PdSO$_4$ in C2/c, monoclinic, vanadium at the sulfur position, 1/8 substitution
functional: MS1
net spin magnetic moment per cell: 0.999 μ_B
largest on-site spin moment: 0.183 μ_B

TiS$_2$ in I4$_1$/amd, tetragonal, manganese at the titanium position, 1/8 substitution
functional: PBEsol+SOC
net spin magnetic moment per cell: 2.938 μ_B
largest on-site spin moment: 2.646 μ_B
largest magnitude of the atomic orbital moment μ$_L$: 0.001 μ_B

FeCoNiAl in F$\bar{4}$3m, cubic, neutral cobalt-on-aluminum antisite, 32-atom supercell
functional: PBEsol
remark: doubtful
net spin magnetic moment per cell: 37.27 μ_B

K$_2$LaO$_6$I in Fm$\bar{3}$m, cubic, nitrogen at the oxygen position, doped with 16.7% nitrogen
functional: r²SCAN+D3(BJ)
net spin magnetic moment per cell: 1 μ_B
largest on-site spin moment: 0.569 μ_B

ZnTe in P6$_4$22, hexagonal, molybdenum at the zinc position, 1/12 substitution
functional: PBEsol+U
net spin magnetic moment per cell: 2.001 μ_B
largest on-site spin moment: 1.694 μ_B

Cu$_2$ZnSnS$_4$ in I$\bar{4}$2m, tetragonal, cobalt at the copper position, 1/8 substitution
functional: LDA
remark: doubtful: the moment doesn't fit the electron count, so bands are partly filled on this k-mesh
net spin magnetic moment per cell: 2.134 μ_B
largest on-site spin moment: 1.860 μ_B

LiCaCl3 in R3c, neutral Li-on-Ca antisite, 40-atom cell
functional: AM05
remark: doubtful: the moment doesn't fit the electron count, so bands are partly filled on this k-mesh
net spin magnetic moment per cell: 0.739 μ_B
largest on-site spin moment: 0.067 μ_B

Nb3MnSe6 in P6322, Sb substituting for Nb (site 2 of 2), 1 in 12
functional: HISS
net spin magnetic moment per cell: 18.02 μ_B
largest on-site spin moment: 4.451 μ_B

rocksalt SnTe in Fm$\bar{3}$m, cubic, manganese at the tin position, 1/16 substitution
functional: PBEsol
net spin magnetic moment per cell: 5 μ_B
largest on-site spin moment: 4.339 μ_B

Ga$_3$AlP$_4$ in P$\bar{1}$, triclinic, neutral vacant gallium site (site 3 of 3), 32-atom supercell
functional: r2SCAN
remark: doubtful: the moment doesn't fit the electron count, so bands are partly filled on this k-mesh
net spin magnetic moment per cell: 0.556 μ_B
largest on-site spin moment: 0.100 μ_B

In$_3$GaP$_3$As in Amm2, orthorhombic, neutral vacant phosphorus site (next to 4 In), 32-atom supercell
functional: r²SCAN+D3(BJ)
remark: doubtful
net spin magnetic moment per cell: 0.444 μ_B
largest on-site spin moment: 0.048 μ_B

LaH$_2$Cl, neutral vacant lanthanum site in a sheet, 72-atom supercell
functional: PBEsol
net spin magnetic moment per cell: 1 μ_B
largest on-site spin moment: 0.049 μ_B

hexagonal LiO in P63/mmc, Cr substituting for Li (site 1 of 2), 1 in 36
functional: TPSSh
net spin magnetic moment per cell: 3 μ_B
largest on-site spin moment: 1.981 μ_B

La$_2$ScTaO$_7$ in Imma, orthorhombic, tin at the scandium position, 1/4 substitution
functional: PBEsol
net spin magnetic moment per cell: 0.996 μ_B
largest on-site spin moment: 0.088 μ_B

MgYGaS$_4$ in Imma, orthorhombic, neutral magnesium-on-gallium antisite, 28-atom supercell
functional: r2SCAN
remark: doubtful
net spin magnetic moment per cell: 0.218 μ_B
largest on-site spin moment: 0.033 μ_B

rhombohedral I₆LaRbTl₂ in R3, Cd-on-Tl substitution (CdTl) (site 1 of 2), 1 out of 6
functional: PBEsol
net spin magnetic moment per cell: 0.995 μ_B
largest on-site spin moment: 0.366 μ_B

Cu3Mo2O9 in P-1, Se substituting for Cu (site 1 of 3), 1 in 6
functional: r2SCAN
remark: doubtful
net spin magnetic moment per cell: 3 μ_B

Al$_2$Ge$_2$O$_7$ in P2$_1$/m, monoclinic, antimony at the germanium position (site 1 of 2), 1/8 substitution
functional: r2SCAN
net spin magnetic moment per cell: 1 μ_B
largest on-site spin moment: 0.203 μ_B

Ga$_4$Al$_2$N$_5$P in Cm, monoclinic, neutral vacant gallium site (site 1 of 4), 36-atom supercell
functional: r2SCAN
remark: doubtful
net spin magnetic moment per cell: 1.076 μ_B

Sc$_7$NiI$_{12}$ in R$\bar{3}$, rhombohedral, neutral iodine-on-scandium antisite (6-fold site), 40-atom supercell
functional: r2SCAN
net spin magnetic moment per cell: 2 μ_B
largest on-site spin moment: 0.111 μ_B

Na$_2$Li$_2$IrO$_4$ in C2/m, monoclinic, neutral vacant oxygen site (4-fold site), 27-atom supercell
functional: r2SCAN
net spin magnetic moment per cell: 3 μ_B
largest on-site spin moment: 0.584 μ_B

zincblende GaN, manganese at the gallium position, 1/16 substitution
functional: PBEsol+SOC
net spin magnetic moment per cell: 3.999 μ_B
largest on-site spin moment: 3.479 μ_B
largest magnitude of the atomic orbital moment μ$_L$: 0.078 μ_B

InAl$_4$P$_4$Sb in R3m, rhombohedral, neutral vacant antimony site, 40-atom supercell
functional: r²SCAN+D3(BJ)-ATM
net spin magnetic moment per cell: 1 μ_B
largest on-site spin moment: 0.188 μ_B

TaMoRh$_3$Co$_3$ in P$\bar{6}$m2, hexagonal, neutral rhodium-on-cobalt antisite, 24-atom supercell
functional: HSE12
remark: doubtful
net spin magnetic moment per cell: 14.3 μ_B